Simulation summary

Compound	Symmetry	Functional	Result
Ba6PdPt2	P-31m, No. 162	r2SCAN+rVV10	interband ε2 (3 eV) 4.5; interband ε2 (5 eV) 3.4
Ag3Al5	C2/m, No. 12	DFT (r2SCAN)	interband ε2 (0.5 eV) 139; interband ε2 (0.75 eV) 105; interband ε2 (1 eV) 62; interband ε2 (1.25 eV) 40; interband ε2 (1.5 eV) 29; interband ε2 (2 eV) 20
La2PtCu3Ga4	P-4m2	DFT (r2SCAN)	interband ε2 (0.5 eV) 101; interband ε2 (0.75 eV) 47; interband ε2 (1 eV) 32; interband ε2 (1.25 eV) 23; interband ε2 (1.5 eV) 20; interband ε2 (2 eV) 15
LaAu2GaAl	P4/nmm, No. 129	DFT (r2SCAN)	interband ε2 (0.5 eV) 58; interband ε2 (0.75 eV) 37; interband ε2 (1 eV) 37; interband ε2 (1.25 eV) 27; interband ε2 (1.5 eV) 21; interband ε2 (2 eV) 16
Ca2Au4ZnSn3	P-4m2, No. 115	DFT (r2SCAN)	interband ε2 (0.5 eV) 67; interband ε2 (0.75 eV) 39; interband ε2 (1 eV) 19; interband ε2 (1.25 eV) 17; interband ε2 (1.5 eV) 16; interband ε2 (2 eV) 15
TaWMo	P3m1, No. 156	DFT (r2SCAN)	interband ε2 (3 eV) 22; interband ε2 (5 eV) 19
BaIn3Ga	Cmcm, No. 63	DFT (r2SCAN)	interband ε2 (3 eV) 14; interband ε2 (5 eV) 4.2
BaCuIn2Ge	I4mm	DFT (r2SCAN)	interband ε2 (3 eV) 15; interband ε2 (5 eV) 5.5